The (100) surface of lithium bisulfate (space group P2₁/c) (outermost layer H, subsurface O and S, from the bulk band edges) was studied in HSE06, where its electron affinity equals 0.05 eV. The (010) surface of Co(VO)₂(PO₄)₂ (space group P2₁/c) (outermost layer O, subsurface V, from the bulk band edges) was studied in HSE06, where its electron affinity equals 5.58 eV. The (001) surface of CuMg₂AlSe₄ (space group I4̄2m) (outermost layer a half-occupied layer of Mg, subsurface 2 Se, from the bulk band edges) was studied in HSE06, where its electron affinity equals 4.50 eV. Within r2SCAN, the (001) surface of CsMgCl₃·6H₂O (space group C2/c) (outermost layer a half-occupied layer of CsCl₂, subsurface H, from the bulk band edges) is found to have an electron affinity of 1.37 eV.